DFT results

With r²SCAN, we obtain for a Ga atom (bonded to 4 O; 3.73 Å from the defect) at an O vacancy holding two H (charge 0; as two H on metals; the missing O was bonded to 1 Ga and 3 Zn; nearest metals Zn at 2.0 Å, Zn at 2.1 Å, Ga at 2.6 Å, Zn at 2.8 Å and Zn at 3.3 Å) in amorphous In-Ga-Zn oxide (In:Ga:Zn = 1:3:6) (remark: such values missed their lab check; a learned potential made the glass) a ⁷¹Ga quadrupole coupling constant (C_Q) of 8.8 MHz and an asymmetry parameter of the nuclear quadrupole interaction of 0.27. Calculations on the aqueous cleavage of the Si-Si bond of SiH3-SiH3 (a cluster model of silicon) by water (3 further explicit waters, in pure water, direct path with no adduct) with r2SCAN-D4/SMD//B3LYP-D4 (remark: this method missed its lab check; the change with temperature is unreliable) yield a lg(k/s⁻¹) per bond from Eyring theory in pure H2O at 80 °C of -6.7 and a lg(k/s⁻¹) per bond from Eyring theory in pure H2O at 160 °C of -4.4. With transition-state theory on ωB97M-V//PBE0-D3(BJ), we obtain for the gas-phase reaction Co(Me-amd)3 + H2O → Co(OH)(Me-amd)2 + HMe-amd (Me-amd: N,N'-dimethylacetamidinato) (remark: not checked against measurements; the saddle lies below the separated products; the products need a change of spin; the barrier from the reactants' complex may be much higher) a log10 of the effective first-order rate constant in s⁻¹ for 100 Pa of coreactant at 200 °C of -3.3, a log10 of the effective first-order rate constant in s⁻¹ for 100 Pa of coreactant at 300 °C of -2.3 and a log10 of the effective first-order rate constant in s⁻¹ for 100 Pa of coreactant at 400 °C of -1.6. Calculations on gaseous PtOCl2 (name: dichlorooxoplatinum) with CCSD(T)//ωB97X-D3(BJ) (remark: not checked against measurements; a ground state's spin is unsure; lacks the spin-orbit correction) yield an IE_v of 10.42 eV.